Within RPBE, the Σ31 (651)[-111] symmetric tilt grain boundary in fcc Cu (remark: the same calculation in r2SCAN missed its lab check) is found to have a γ_GB of 0.645 J/m^2.

The reaction Si-H* + SiH4 → Si-SiH3* + H2 on H-passivated Si(110) with a single H bonded to every outermost Si atom (in-plane cell area 1.25 nm², pressure of the gas 10 Pa) was studied in transition-state theory on ωB97M-V//r²SCAN+rVV10 (remark: r2SCAN+rVV10 missed its lab check on sticking probabilities; a lower path may exist), where its Arrhenius activation energy E_a with the adsorbed state as initial state, T = 250 °C equals 2.88 eV, its log10 of the first-order rate constant for reaction of the adsorbed species, in s⁻¹, at 250 °C equals -15.9, its log10 of the reverse rate constant in s⁻¹ at 250 °C equals -17.2 and its log10 of the reactive sticking coefficient at 250 °C equals -28.6.

Within ωB97M-V//ωB97X-D3(BJ), the gas-phase ion-pair formation e⁻ + Hf(iPr)Cl3 → Hf(iPr)Cl2⁺ (rearranged) + Cl⁻ + e⁻ (remark: not checked against measurements) is found to have a thermodynamic threshold (T = 0 K) of 8.43 eV.

Within r²SCAN+rVV10, the reaction Hf-N + NH3 → Hf-NH2 + H-N of one molecule with one Hf-N bond in amorphous Hf2Si2O5N2 (at one 2.06 Å bond picked for a low transition state, with the attacked Hf bonded to 3 O and 2 N, and the leaving N to 4 Hf at angles of 94°, 103° and 136° to the bond) (remark: this method missed its lab check on reaction energies; a learned potential made the glass; other bonds change too; the search is unsure in glasses with a metal; the attacked bond doesn't fully break) is found to have a ΔG_rxn (25 °C, each gas at 1 bar) of -0.19 eV, a ΔG_rxn (400 °C, each gas at 1 bar) of 0.44 eV and a ΔG_rxn (900 °C, each gas at 1 bar) of 1.23 eV.

Within r²SCAN, F segregant at the Al-terminated Ir(111)/α-Al2O3(0001) coincidence interface (most open Ir site, solute density 1/0.77 nm⁻², coincidence cell 3:1, twist 30°, ε(Al2O3) = -1.1%, -1.1%) (remark: not checked against measurements; an idealized interface, with no sites tried inside the Al2O3; the cell's two interfaces act on each other across the thin layer; the solute relaxes over 1 Å off that site) is found to have a ΔE_seg (bulk Ir substitutional reference, negative = exothermic segregation) of -2.19 eV.

Within r²SCAN on r²SCAN+rVV10 geometries, a vacuum-separated ZrO2 (011) slab containing 8 cation planes and constructed from the non-centrosymmetric orthorhombic structure (space group Pca2_1) ([001] polar axis, 1×2 in-plane cell, 1 OH⁻ per 76 Å² cell bound to the positive side, each balanced by one H⁺ bound to the negative side) (remark: not checked against measurements; includes the effect of the field from its faces' net charge) is found to have a surface excess energy per unit area relative to the parent crystal and gaseous H2O at 0 K, averaged over both sides of 1.345 J/m^2 and an energy measured from the monoclinic (P21/c) bulk and a reservoir of free H2O at 0 K of 446.8 meV per cation.

Butanal adsorbed on clean W(110) surface (1.13 nm² surface unit cell) was studied in transition-state theory on r²SCAN+rVV10, where its E_a(molecular desorption, 250 °C) in the Arrhenius rate law equals 2.74 eV, its log10 of the frequency factor for molecular desorption in s⁻¹ at 250 °C equals 18.8, its base-10 logarithm of the rate constant for desorption of the intact molecule in s⁻¹ at 150 °C equals -13.9, its base-10 logarithm of the rate constant for desorption of the intact molecule in s⁻¹ at 250 °C equals -7.7, its base-10 logarithm of the rate constant for desorption of the intact molecule in s⁻¹ at 350 °C equals -3.4 and its base-10 logarithm of the rate constant for desorption of the intact molecule in s⁻¹ at 450 °C equals -0.4.

Within transition-state theory on HSE06-D3(BJ)//r²SCAN+rVV10, the reaction Te (adatom) + Si (top layer) → Te (top layer) + Si (adatom) (an adatom's exchange into the top layer) on clean Si(001)-2×1, strained by +3.0% in its plane (2.51 nm² cell) (remark: not checked against measurements; a bare dimer is flat rather than buckled in some state; its electronic state is in doubt; on this stretched face a flat dimer may be lower) is found to have a log10 k_IS→TS (k in s⁻¹, IS = start of the path) at 400 °C of 0.6, a log10 k_IS→TS (k in s⁻¹, IS = start of the path) at 600 °C of 3.4, a log10 k_IS→TS (k in s⁻¹, IS = start of the path) at 800 °C of 5.2 and a log10 k_IS→TS (k in s⁻¹, IS = start of the path) at 1000 °C of 6.5.

Within ωB97M-V//ωB97X-D3(BJ), the gas-phase dissociation Zr(SiCl3)Cl3⁺ (rearranged) → Zr(SiCl3)Cl2 + Cl⁺ (remark: not checked against measurements) is found to have an E_diss at 0 K of 8.65 eV.

The reaction [C8H10O2Si]H* + RuO4 → [C8H10O2Si]ORuO2(OH)* at a full inhibitor layer of trimethoxy(phenyl)silane (bound by SiPh(OMe)3 + H* → SiC8H11O2* + CH4O; 2.1 per nm²) on a-SiO2 slab with 4.1 surface OH per nm² (1.45 nm² surface unit cell) was studied in HSE06-D3(BJ)//r²SCAN+rVV10 (remark: not checked against measurements; one patch of a glass that a learned potential made; the slab has a lower form), where its E(adsorbed products) − E(separated reactants) equals -2.36 eV.

Within r²SCAN+rVV10, initially pristine wurtzite ZnO(10-10) with HBr adsorbed at 1.5 nm⁻² (surface unit cell of 1.34 nm²) (remark: from a provisional projection) is found to have a ⟨ICOHP⟩ of Br–Zn bonds, added Br bound to 2 Zn of -1.54 eV and a mean ICOBI per Br–Zn bond, added Br with 2 Zn neighbors of 0.27.

Within r²SCAN+rVV10, the removal of one surface atom as ZnBr2(g) on surface obtained by adsorbing 3.4 HBr per nm² on bare a-InGaZnO4 (surface unit cell of 1.16 nm²) (remark: not checked against measurements; a rebuilt layer, which a real surface needn't reach; an upper bound; one patch of a glass that a learned potential made) is found to have a removal energy at the easiest site found, with any ligands taken from the surface of 4.11 eV.

An O atom (bonded to 1 In, 1 Ga and 1 Zn at 1.83 to 2.08 Å) in a-In–Ga–Zn–O with cation ratio In:Ga:Zn = 3:1:2 (melt-quench model no. 7, without defects) was studied in LAK on r²SCAN geometries (remark: such values missed their lab check; a learned potential made the glass), where its ¹⁷O quadrupole coupling constant (C_Q) equals 4.65 MHz.

Within scalar-relativistic r²SCAN, an isolated neutral Co–Cu atom pair (in the lowest electronic state located) is found to have an energy of the highest occupied orbital at an internuclear distance of 1.2 Å of -3.49 eV, an energy of the highest occupied orbital at an internuclear distance of 1.3 Å of -3.58 eV, an energy of the highest occupied orbital at an internuclear distance of 1.4 Å of -3.42 eV, an energy of the highest occupied orbital at an internuclear distance of 1.5 Å of -3.41 eV, an energy of the highest occupied orbital at an internuclear distance of 1.6 Å of -3.44 eV and an energy of the highest occupied orbital at an internuclear distance of 1.8 Å of -3.53 eV.

the Σ21 (4-21)[11-2] symmetric tilt grain boundary in bcc Nb was studied in r²SCAN, where its shortest niobium-niobium distance equals 2.48 Å.

Within optB88-vdW//r²SCAN+rVV10, the reaction C4H12NSi* + H2 → C4H13NSi + H* at a full inhibitor layer of bis(dimethylamino)dimethylsilane (bound by SiMe2(NMe2)2 + H* → SiC4H12N* + C2H7N; 1.7 per nm²) on a-HfO2 slab with 6.7 surface OH per nm² (1.19 nm² surface unit cell) (remark: r2SCAN+rVV10 missed its lab check on layers' densities and losses; one patch of a glass that a learned potential made) is found to have an overall reaction energy, separated reactants to separated products of 2.14 eV.